DFT results

When NbN (niobium(III) nitride) (Fm-3m, #225) (under a constant hydrostatic tension of 2 GPa, in tension along [100], other stresses relaxed, stress and strain counted from the hydrostatic state) is calculated with DFT (r2SCAN) (remark: in r2SCAN the structure is unstable, or nearly so, even before it's strained), the bond distance r_Nb–N (bond with the largest elongation, ε_tensile = 12.5%) is 2.486 Å and the bond distance r_Nb–N (bond with the largest elongation, ε_tensile = 15%) is 2.542 Å.